Computed values

We ran r²SCAN on ScHfTi2N4 (space group P63/mmc, No. 194) and found that its magnetic moment is 0.00 μB per atom.